formula  space group  theory  remark  result  lab value
MgZnSc4O8  F-43m  rigid-ion Morse (force field)  without LO-TO splitting  highest-frequency Γ mode without LO–TO splitting 740 1/cm  -
lead(II) telluride  Cmcm  GW (G0W0 from PBE)  -  computed energy gap 0.82 eV  PbTe (Fm-3m): band gap = 0.31 eV (direct)